Simulation summary

crystal	system	theory	remark	result
C-doped AlP (F-43m, 6.25% of P sites substituted, 1.5×10²¹ cm⁻³)	periodically repeated neutral dopants, lattice constants fixed at the undoped r2SCAN values	r²SCAN	not checked against measurements	change in the hole Fermi energy due to spin-orbit coupling (measured down from the valence band edge, rigid-band undoped host, same hole count) 0.019 eV
4H-SiC:Sb (P63mc, 0.781% of C sites, [Sb] = 3.8×10²⁰ cm⁻³)	periodic neutral doping, h-site next to 4 Si atoms, host r2SCAN lattice, site symmetry 3m	r²SCAN	not checked against measurements; another form is close in energy, and other methods may prefer it	shift of the Fermi level relative to the conduction band edge due to spin-orbit coupling (rigid-band undoped host, same electron count) 0.000 eV
MgZnO2 (Pmc21) with In on 3.12% of the Zn sites (6.6×10²⁰ cm⁻³)	ordered alloy, periodic array of neutral dopants, at the undoped r2SCAN lattice	r²SCAN	not checked against measurements	shift of the Fermi level relative to the conduction band edge due to spin-orbit coupling (rigid-band undoped host, same electron count) 0.000 eV
GaSb (F-43m) with Cd on 6.25% of the Ga sites (1.1×10²¹ cm⁻³)	periodic array of neutral dopants, at the undoped r2SCAN+rVV10 lattice	r²SCAN	not checked against measurements	change in the hole Fermi energy due to spin-orbit coupling (measured down from the valence band edge, rigid-band undoped host, same hole count) 0.197 eV